RbBaZn[B(OH)4]F4 [I-4] by r2SCAN => magnetic moment 0.00 μB per atom
P-6m2 MoP(10-10) on Fm-3m KCl(100) by r2SCAN+rVV10 => shortest distance across 3.69 Å, interface dipole 0.375 eV
orthorhombic DyNi4Si [Cmmm, No. 65] by r2SCAN => density 8.91 g/cm³, energy above competing phases -58 meV/atom, states at Fermi level 0.58 per eV per atom
Pmc21 ScAlN2(010) [wurtzite (10-10)]/Fd-3m C(100) heterostructure by r2SCAN+rVV10 with HSE06 band edges => valence offset (film less substrate) -1.29 eV, conduction offset (film less substrate) -2.38 eV
Pm-3m LaB6(111) on Fm-3m CaF2(111) by r2SCAN+rVV10 (remark: this method failed a lab check: work of separation) => work of separation 0.522 J/m²
I-42d CuInS2(110)/Pnma YScO3(100) heterostructure by r2SCAN+rVV10 with HSE06 band edges => valence offset (film less substrate) 2.61 eV, conduction offset (film less substrate) -2.51 eV
Zr12O13 [C2] by r2SCAN => density 6.88 g/cm³, energy above competing phases 28 meV/atom
Fm-3m Au(111) on I41md NbP(101) by r2SCAN+rVV10 => work of separation 2.47 J/m², shortest distance across 2.35 Å, contact potential 0.784 eV
rhombohedral ZrNb2AlC2 [R-3m, No. 166] by r2SCAN => formation energy -0.72 eV per atom
Pm-3m Ti3AlN(110)/P42/mnm SnO2(100) interface by r2SCAN+rVV10 with HSE06 band edges (remark: this method failed a lab check: a barrier's change between two metals on one substrate) => electron barrier -0.557 eV, hole barrier 3.41 eV
R-3m Y2C(0001) on P-3m1 PtSe2(0001) by r2SCAN+rVV10 => work of separation 2.88 J/m², shortest distance across 2.92 Å, contact potential -1.07 eV
R-3m CdCl2(0001)/Cm AlGa3N4(010) [wurtzite (11-20)] heterostructure by r2SCAN+rVV10 with HSE06 band edges => valence offset (film less substrate) -2.32 eV, conduction offset (film less substrate) -1.19 eV
Fm-3m Pd(100) on Pm-3m BaZrO3(100), fit 2 by r2SCAN+rVV10 (remark: this method failed a lab check: work of separation) => work of separation 1.58 J/m²
AlB2-type ZrB2(0001) surface [P6/mmm, No. 191] by r2SCAN => surface energy 3.91 J/m²
Fm-3m LiI(100) on Fdd2 Ba3P4(110) by r2SCAN+rVV10 => work of separation 0.532 J/m², shortest distance across 2.49 Å, interface dipole 0.513 eV
I4/mmm In(110) on Pmn21 Ag3PS4(110) by r2SCAN+rVV10 => shortest distance across 2.77 Å, interface dipole -0.688 eV